Calculated properties

- rhombohedral BaPuBr$_{6}$ in No. 148: r2SCAN+rVV10 magnitude of m$_{s}$(Pu) with SOC 3.82 Bohr magnetons, net spin magnetic moment including spin–orbit interaction 3.86 μB per formula unit
- tetragonal Pd$_{3}$ZnIn$_{2}$ in No. 123: r²SCAN real dielectric function ε$_{1}$(633 nm) -7.1, absorptive part ε$_{2}$ of the complex permittivity for 633 nm light 3.7
- Ag2AlTi2S6 in C2/m: r²SCAN main component V$_{zz}$ of the EFG tensor at Ti 3.52 ×10²¹ V/m², EFG asymmetry parameter η at the Ti site 0.56, absolute value of the nuclear quadrupole coupling constant of titanium 21.0 MHz, frequency of the uppermost Ti NQR line 4.36 MHz
- tetragonal TaCoGa$_{2}$ in No. 123: r²SCAN Ta 5d partial density of states at the Fermi level per eV per Ta atom 0.63, Co 3d partial density of states at the Fermi level per eV per Co atom 0.40, Ga 4s partial density of states at the Fermi level per eV per Ga atom 0.023, Ga 4p partial density of states at the Fermi level per eV per Ga atom 0.11
- monoclinic Ti$_{8}$IrSi$_{2}$ in No. 12: r²SCAN real dielectric function ε$_{1}$(633 nm) 1.2, absorptive part ε$_{2}$ of the complex permittivity for 633 nm light 22
- tetragonal Ta$_{4}$Pt$_{5}$Ge$_{5}$ in No. 82: r²SCAN electron density-of-states effective mass 1.1 mₑ, effective density of states at the conduction band edge at 300 K 2.7e+19 per cm³, energy of the next conduction band above the lowest one 0.23 eV, effective hole mass 1.7 mₑ, m*$_{DOS}$,h 5.9 mₑ, effective density of states at the valence band edge at 300 K 3.6e+20 per cm³
- PdAg12Au3 in P4/mmm: r²SCAN volume 17 A^3/atom
- orthorhombic K$_{8}$Bi$_{2}$Te in No. 71: r2SCAN shifted to the HSE06 gap+SOC calculated absorption edge offset above E$_{g}$ 0.23 eV, direct-transition absorption onset at α = 10 × 10⁴ cm⁻¹ 1.72 eV, 589 nm absorption coefficient due to k-conserving transitions 22 per μm, ideal PCE at 0.5 μm absorber thickness (direct transitions only) 10.0 %
- C4H6MnO6 in P212121: r2SCAN+U+rVV10 main component V$_{zz}$ of the EFG tensor at Mn -2.01 ×10²¹ V/m², EFG asymmetry parameter η at the Mn site 0.80, absolute value of the nuclear quadrupole coupling constant of manganese 16.0 MHz, frequency of the uppermost Mn NQR line 4.38 MHz
- tetragonal UScTc$_{2}$ in No. 123: r²SCAN J$_{s}$ 0.037 T, spin polarization of the density of states at the Fermi level 19 %
- anti-ReO3 copper(I) nitride: r²SCAN effective mass of electrons 0.22 mₑ
- hexagonal SrCo$_{2}$Al$_{9}$ in No. 191: r²SCAN product of resistivity and electron mean free path along the least favourable axis 43.1 ×10⁻¹⁶ Ω m²